DFT results

## SnSi3 [P3m1], (11-20) surface, 6.1 Å film, hydrogen-capped
PBE results
electron affinity χ: 3.15 eV

## ordered In0.5Ga0.5Se [R3m, no. 160], nanosheet, 1L nanosheet
PET-MAD-S 1.6+D3(BJ) (machine-learned potential) results
heat of formation: -0.59 eV atom⁻¹

## molybdenum mononitride [P6_3/mmc, no. 194], neutral C at an interstitial site, 32-site supercell, μ_Mo at the Mo-rich limit
PBE results
remark: doubtful: it includes the strain energy of another functional's geometry
defect formation enthalpy ΔHf: 4.09 eV

## ordered Sn0.25Si0.75O2 [Cmmm, no. 65], neutral missing O atom (next to 1 O, 2 Si and 1 Sn), 24 atoms/cell
PBE0@PBE results
theoretical widest band gap in the vicinity of the Fermi level: 4.959 eV
theoretical occupied-unoccupied gap: 4.959 eV

## Co3NiB2 [Cmmm, no. 65], substitutional Ga impurity at the Co site (site 3 of 3), 1/18 substitution
SevenNet-l3i5 (machine-learned potential) results
ΔE_sub: -0.10 eV

## HfZrN(1 0 0) [Pmn2_1, no. 31], 4.9 Å thick film
r2SCAN results
near-Fermi-level density of states (DOS, window half-width ≈ 0.2 eV): 0.877 states/eV per atom

## orthorhombic tridymite (silica) [C222_1, no. 20]
AM05 results
theoretical bandgap energy: 5.68 eV
experiment: SiO2 (phase not stated): band gap 9.0 eV (indirect)

## FeB-type TiSi [Pnma], Ge substituting for Si, 1 in 16
PBEsol results
near-Fermi-level density of states (DOS, window half-width ≈ 0.4 eV): 0.402 states/eV per atom

## ordered Ta0.5Nb0.5N [Pmm2, no. 25]
PBEsol results
incompressibility: 351 GPa

## GaInAsSb(11-20) [P3m1, no. 156], 4.3 Å thick film
PBE results
remark: doubtful: it includes the strain energy of another functional's geometry
surface formation energy: 0.35 J/m²

## YSc2InN4(1 0 0) [I4/mmm, no. 139], 4.6 Å thick film
LDA results
ionization potential (IP): 3.88 eV

## Ag5Cl3Br2 [Immm]
HSE06@PBE results
theoretical bandgap energy: 2.13 eV